Computed values

Compound & Space group & System & Functional & Remark & Result \\
\hline
BaCuSe2 & P4/nmm & - & r²SCAN+rVV10 & - & volume 25.1 Å³ per atom \\
Sr3Zn4Ga2 & C2/m & - & r2SCAN & metallic, and in good metals electrons carry most of the heat & bulk over shear modulus 1.85; longitudinal sound speed 3.81 km/s; transverse sound speed 2.13 km/s; mean sound speed 2.37 km/s; Debye temperature 244 K; minimum lattice thermal conductivity 0.54 W/(m K) \\
Ag2Ge2Sm & I4/mmm & - & r2SCAN & - & electrons per atom (filled shells, Ge 4p) 3.2; band centre from the Fermi level (filled shells, Ge 4p) -3.37 eV \\
C3N6Sc2 & R-3c & - & r2SCAN & - & shear modulus 31.6 GPa; Young's modulus 84.8 GPa; Poisson ratio 0.34; density 2.35 g/cm³; hydrostatic bulk modulus 71.8 GPa; universal anisotropy index 2.8 \\
NiRhSi & P4/nmm & - & r2SCAN & - & states at the Fermi level per eV per atom of its element (Ni 3d) 0.77; states at the Fermi level per eV per atom of its element (Rh 4d) 0.79; states at the Fermi level per eV per atom of its element (Si 3p) 0.21 \\
ScHfRuCu & P4mm & - & r2SCAN & - & energy of formation -0.49 eV per atom \\
Ni4O8Sr & R-3m & - & r²SCAN+U & - & bulk modulus 102 GPa \\
RhPt6Sn & P4/mmm & 119Sn Mössbauer spectrum & r2SCAN & - & isomer shift against CaSnO3 or SnO2 (Sn) 1.19 mm/s; quadrupole splitting (Sn) 0.11 mm/s; field gradient Vzz (Sn) -1.32 ×10²¹ V/m²; field gradient's asymmetry (Sn) 0.00 \\
ZrFe5B2 & Immm & - & r2SCAN & - & plasma frequency 3.45 eV; rms Fermi velocity 4.09 ×10⁵ m/s; resistivity times mean free path 18.1 ×10⁻¹⁶ Ω m²; lowest plasma frequency 3.22 eV; highest plasma frequency 3.76 eV; resistivity times mean free path along best axis 16.0 ×10⁻¹⁶ Ω m² \\
Dy2NiSn6 & Cmmm & - & r2SCAN & - & electrons per atom (filled shells, Sn 5p) 2.7; band centre from the Fermi level (filled shells, Sn 5p) -3.04 eV \\
AsORuY & P4/nmm & - & r2SCAN & - & absorption of a small sphere in water (400 to 700 nm) 13 μm²/μm³; absorption of a small sphere in water (700 to 1350 nm) 3.7 μm²/μm³ \\
Co5Hf6Ru & Immm & - & r2SCAN & - & mean Bader basin volume (Hf) 13.9 Å³; mean Bader basin volume (Co) 17.6 Å³; mean Bader basin volume (Ru) 22.1 Å³ \\
Ag2MgPd & P4/mmm & - & r2SCAN & - & resistivity times mean free path along worst axis 18.8 ×10⁻¹⁶ Ω m² \\
Au2MgZn & P4/mmm & - & r2SCAN & - & interband ε2 (0.5 eV) 26; interband ε2 (0.75 eV) 20; interband ε2 (1 eV) 20; interband ε2 (1.25 eV) 23; interband ε2 (1.5 eV) 23; interband ε2 (2 eV) 18 \\
La4SnTe2Se & P2/m & - & r²SCAN+rVV10 & - & mean Bader charge (La) 1.53 e; mean Bader charge (Sn) -1.83 e; mean Bader charge (Te) -1.39 e; mean Bader charge (Se) -1.50 e \\
CaCoO3 & P-1 & - & r²SCAN+U & - & elastic constant (C11) 326 GPa; elastic constant (C12) 49.7 GPa; elastic constant (C13) 60.9 GPa; elastic constant (C22) 151 GPa; elastic constant (C23) 41.1 GPa; elastic constant (C33) 117 GPa \\